Calculated properties

DFT (PBEsol) predicts that a nanosheet of indium monosulfide (uniaxial strain of +0.75% in the sheet plane, transverse to the shortest primitive vector) has a mean electron effective mass of 0.23 electron masses.

vdW-DF-C09 gives Ga3InO6 [Cm] (+1.2% biaxial strain parallel to (100)) a mean electron effective mass of 0.16 electron masses.

DFT (PBE) gives Sn3HfZr2O9 [Cmmm] a mean electron effective mass of 0.27 electron masses.

vdW-DF gives MgSn2ZnO4 [Pm] a mean electron effective mass of 0.45 electron masses.

DFT (PBEsol) gives Al3Ga3In2N8 [Pm] a mean electron effective mass of 0.18 electron masses.

DFT-LDA gives Al4SeS3 [P3m1] a mean electron effective mass of 0.49 electron masses.

r2SCAN meta-GGA gives Al4PAs3 [Pmm2] a mean electron effective mass of 0.31 electron masses.

DFT-LDA gives Ge4SSe3 [Pm] (at 2 GPa) a mean electron effective mass of 0.18 electron masses.

DFT (PBEsol) gives PbBiFeTiO6 [Imm2] a mean electron effective mass of 1.44 electron masses.

r2SCAN+rVV10 gives WMoO6 [Pmn21] (+2% biaxial strain in the (010) plane, other dimensions held) a mean electron effective mass of 1.06 electron masses.

DFT (PBEsol) gives Cd5S4Se [Cm] (+3% biaxial strain in the (010) plane) a mean electron effective mass of 0.09 electron masses.

DFT (PBE) gives O5SnW [Pmn21] a mean electron effective mass of 0.73 electron masses.

DFT (PBE) gives La3N3O4Si2 [Immm] a mean electron effective mass of 0.49 electron masses.

DFT-LDA gives Ge2S5Sc2 [P-3m1] a mean electron effective mass of 0.35 electron masses.

DFT (PBEsol) predicts that Li2CdSiO4 [C2/m] (+2.4% biaxial strain in the (001) plane) has a mean electron effective mass of 0.41 electron masses.

DFT (PBEsol) predicts that SrBiO3 [P21/c] (+3% biaxial strain in the (001) plane) has a mean electron effective mass of 0.39 electron masses.